formula, space group, system, method, remark, E_surf [J/m2]
Zr4Zn2O(120), Pbam, -, r²SCAN, -, 1.0
Ba2CuOsO6, I4/m, (101) surface, r²SCAN, -, 0.6
Ba3SnN(10-11), P6_3/mmc, -, r2SCAN+rVV10, -, 0.6
Ti2NH(10-12), P3m1, -, r²SCAN, -, 2.2
MgNiSnO4(111), P4_122, -, r²SCAN, -, 1.7
CuAl2-type dichromium boride(103), -, spin polarisation off, r²SCAN, -, 3.9
LaNiGa(11-1), P2_1/c, spin polarisation off, r²SCAN, -, 1.2
La3Tl(110), Pm-3m, -, r²SCAN, -, 0.9
Hf6Co16Si7(311), Fm-3m, -, r²SCAN, -, 2.8
AlSiCN(10-10), P3m1, -, r2SCAN+rVV10, may be polar, 3.0
LiAgF4(010), C2/c, -, r²SCAN, -, 0.2
2H-niobium disulfide(0001), P6_3/mmc, -, r2SCAN+rVV10, -, 0.2